| Formula | Space group | Case | Theory | Result |
|---|---|---|---|---|
| AlBN2 | P3m1 | +2.4% biaxial strain in the (10-10) plane, other dimensions held | PET-OMat-S (machine-learned potential) | strain-induced change in total energy 17.29 meV per atom; half-trace of the in-plane stress tensor (compression negative) 13.23 GPa |
| B1 titanium carbide | - | +0.8% biaxial strain in the (110) plane | MEAM (force field) | strain-induced change in total energy 2.094 meV per atom; half-trace of the in-plane stress tensor (compression negative) 3.847 GPa |
| graphite (carbon) | P6₃/mmc, hexagonal | +2.4% biaxial strain in the (0001) plane, other dimensions held | GFN1-xTB (tight binding) | strain-induced change in total energy 43.03 meV per atom; half-trace of the in-plane stress tensor (compression negative) 31.67 GPa |
| zincblende aluminum arsenide | - | +1.5% uniaxial strain along [110] | GFN1-xTB (tight binding) | strain-induced change in total energy 1.086 meV per atom; stress along the uniaxial loading direction (positive for tension) 1.071 GPa |
| alpha-germanium telluride | - | -1% biaxial strain in the (0001) plane | GGA-PBE | strain-induced change in total energy 1.573 meV per atom; half-trace of the in-plane stress tensor (compression negative) -0.903 GPa |
| magnesium oxide | Fm3̄m, cubic | +2.4% biaxial strain in the (001) plane | GGA-PBEsol | strain-induced change in total energy 9.918 meV per atom; half-trace of the in-plane stress tensor (compression negative) 6.721 GPa |
| antifluorite sodium selenide | - | +3% uniaxial strain along [001] | GGA-PBEsol | strain-induced change in total energy 2.673 meV per atom; stress along the uniaxial loading direction (positive for tension) 1.165 GPa |
| fcc Ca | Fm-3m | +2% biaxial strain in the (111) plane | r²SCAN | strain-induced change in total energy 4.301 meV per atom; half-trace of the in-plane stress tensor (compression negative) 0.789 GPa |